DFT results

- monoclinic hafnium oxide (P2$_1$/c, No. 14), fluorine–fluorine defect pair (F$_{O}$–F$_{O}$), charge 0, on the O site with 3 Hf at 2.04 to 2.14 Å: r2SCAN 2-atom average of the O net atomic charge (Bader) at 4.0 Å from the defect center -1.33 e, Bader partial charge q on one hafnium atom lying 4.5 Å from the defect center 2.65 e
- pristine α-Al$_2$O$_3$(0001), surface O atom (bonded to 5 Al; 2.2 Å below the adsorbate-free surface's top heavy atom; one of 2 alike) beside reacted CF3COOH (split into C2F3O2 (on Al) and H (on O)), coverage 0.73 per nm²: r2SCAN on r2SCAN+rVV10 geometries (remark: other products may be lower) ground-state QTAIM charge of O -1.70 e, final-state partial charge on O from Bader analysis, including the charge of the core hole -0.99 e, spread of the O 1s initial-state shifts across like atoms (highest minus lowest) 0.10 eV